| Compound | Space group | System | Functional | Result |
|---|---|---|---|---|
| AuCa2Si2 | Immm, orthorhombic | - | r2SCAN | net magnetization 0.00 μ_B/atom |
| HgNiPr(111) surface | Cmcm, orthorhombic | spin-restricted | r2SCAN | vacuum work function 3.41 eV |
| anti-K2NiF4-type Ba4Sb2O | - | - | r2SCAN+rVV10 | E_f -1.81 eV atom⁻¹ |
| spinel zinc iron oxide | - | - | spin-polarised G0W0@HSE06 | energy of the lowest unoccupied d state relative to the CBM (G0W0 on HSE06) 0.00 eV |